First-principles data

Sn2MoS6 (space group R-3) by r2SCAN+rVV10 (remark: without LO-TO splitting) → highest-frequency Γ mode without LO–TO splitting 347 cm^-1
Li2SrGeS2Se2 (space group C2), (001) plane strained biaxially by +2%, remaining dimensions unchanged by r2SCAN meta-GGA (remark: without LO-TO splitting) → highest-frequency Γ mode without LO–TO splitting 375 cm^-1
KSe8 (space group I4/mmm) by DFT (PBEsol) (remark: without LO-TO splitting) → highest-frequency Γ mode without LO–TO splitting 344 cm^-1
SrTiGe (space group P4/nmm) by DFT (PBEsol) (remark: without LO-TO splitting) → highest-frequency Γ mode without LO–TO splitting 279 cm^-1